Simulation summary

Ta8Ni33Te8 (P4mm, #99); DFT-r2SCAN; net magnetic moment μ 0.0 Bohr magnetons per atom
Sc8Zr7N6 (R-3m, #166); DFT-r2SCAN; net magnetic moment μ 0.0 Bohr magnetons per atom